Computed values

tetragonal Ag$_4$O$_5$W in I4/m, tetragonal, ε$_{biax}$ = +2% in the (001) plane, all other strains zero | PET-OMat-S (machine-learned potential) | strain energy 3.512 meV/atom | mean in-plane stress (negative in compression) 1.968 GPa
NiAg5In4 in C2/m, +2.4% biaxial strain in the (001) plane | HSE06 (remark: doubtful) | strain energy 6.035 meV/atom
orthorhombic ordered Mg$_3$PdAl$_{0.5}$Ga$_{0.5}$ in Pmm2, orthorhombic, uniaxially strained by +0.5% along [010] | HSE12s (remark: doubtful) | strain energy 0.079 meV/atom
Ta3Ti2W3 in Immm, +1.6% uniaxial strain along [001] | EAM (force field) | strain energy 3.148 meV/atom | uniaxial normal stress (compression negative) 3.702 GPa
Y3Pd2In3 in P-62m, -2.4% biaxial strain in the (0001) plane | PET-MAD-S 1.6 (machine-learned potential) | strain energy 7.749 meV/atom | mean in-plane stress (negative in compression) -2.108 GPa
W2Co2NiRh in C2, -1.6% biaxial strain in the (001) plane | PET-OMAD-S (machine-learned potential) | strain energy 10.91 meV/atom | mean in-plane stress (negative in compression) -9.000 GPa
rhombohedral ordered Si$_{0.5}$Ge$_{0.1}$Sn$_{0.4}$ in R3m, rhombohedral, -0.5% (10-10) biaxial strain | GFN1-xTB (tight binding) | strain energy 0.395 meV/atom | mean in-plane stress (negative in compression) -0.505 GPa
hexagonal Al$_3$Hf$_2$Ru in P6$_3$/mmc, hexagonal, uniaxially strained by +1.2% along [11-20] | PET-OMat-S (machine-learned potential) | strain energy 1.449 meV/atom | uniaxial normal stress (compression negative) 2.239 GPa
monoclinic ordered Sn$_{0.5}$Ge$_{0.5}$ in C2/m, monoclinic, -2.4% (010) biaxial strain | GFN1-xTB (tight binding) | strain energy 25.67 meV/atom | mean in-plane stress (negative in compression) -9.257 GPa
Cu2AuGaSe4 in I-42m, +1% biaxial strain in the (100) plane | PET-OMat-S (machine-learned potential) | strain energy 0.595 meV/atom | mean in-plane stress (negative in compression) 0.389 GPa
tetragonal Cu$_2$Ni$_5$Ti in I4/mmm, tetragonal, -1.6% (001) biaxial strain | r2SCAN+rVV10 | strain energy 3.682 meV/atom | mean in-plane stress (negative in compression) -3.362 GPa
Zr5SSe9 in P3m1, -3% biaxial strain in the (0001) plane | r2SCAN+D3(BJ) | strain energy 21.50 meV/atom | mean in-plane stress (negative in compression) -4.785 GPa